Calculated properties

Formula; Space group; Theory; Remark; Formation enthalpy [eV/atom]
rhombohedral WNb2B6; R-3m; PET-OMAD-S (machine-learned potential); -; -0.57
orthorhombic ordered Hg0.2Zn0.8S0.8Se0.2; Imm2; r2SCAN; -; -0.78
U2Ir2Sn; P4/mbm; PBEsol; -; -0.41
monoclinic Mo3TaSe6Te2; Cm; r²SCAN+D3(BJ); -; -0.65
SnGe3CSi7; Cm; r2SCAN; doubtful: it includes the strain energy of another functional's geometry; 0.23
monoclinic ordered In3Se1.5S2.5; Cm; PET-MAD-S 1.6 (machine-learned potential); -; -0.67
monoclinic CuSc4Te; P21/m; r2SCAN; -; -0.50
Au2Zn2In; P4/mbm; PBEsol; -; -0.16
rhombohedral ordered Zr0.5Ti0.5As; R3m; HSE06; doubtful: it includes the strain energy of another functional's geometry; -1.13
monoclinic AuAgAsPO4; Pm; OFR2; doubtful: it includes the strain energy of another functional's geometry; -0.85
trigonal TiSn2Se6; P-31m; r²SCAN+rVV10; doubtful: it includes the strain energy of another functional's geometry; -0.65
tetragonal Al2CoRh; P4/mmm; BEEF-vdW; -; -0.82
hexagonal MoW2TaN4; P-6m2; PET-OMat-S (machine-learned potential); -; -0.53
PdNi5Te4Se4; Imm2; MACE-MPA-0 (machine-learned potential); -; -0.28
Hf2Zr4S3; P-1; r2SCAN; -; -1.23
monoclinic Ni4Ru5CoRh2; Cm; r²SCAN+rVV10; doubtful: it includes the strain energy of another functional's geometry; 0.15